* Na2C2O4 (sodium oxalate) (P-1, No. 2): HSE06 calculated E_g 5.25 eV
* Na2PtBr6 (sodium hexabromoplatinate(IV)) (Fm-3m, No. 225): G0W0 with spin-orbit coupling calculated E_g 2.85 eV
* SrCaI4 (P2/m, No. 10): r2SCAN+rVV10 calculated E_g 3.90 eV
* Lu3Co11B4 (P6/mmm, No. 191): r2SCAN calculated E_g 0.00 eV
* TaAl2 (P6/mmm, No. 191): r2SCAN calculated E_g 0.00 eV
* Rb2NaVO4 (P2_1/m, No. 11): HSE06 calculated E_g 5.64 eV
* PbPdF4 (I4/mcm): optB86b-vdW calculated E_g 1.01 eV
* Be2B2O5 (Pna2_1, No. 33): evGW0 calculated E_g 11.74 eV
* Sr2CrTcO6 (Cmc2_1, No. 36): r2SCAN+U calculated E_g 0.00 eV
* W2TeSeS2 (Pm): r2SCAN+D4 calculated E_g 0.96 eV
* HfCo3B2 (P6/mmm, No. 191): r2SCAN calculated E_g 0.00 eV
* BiCdS2Cl (Pnma): HSE06 calculated E_g 2.82 eV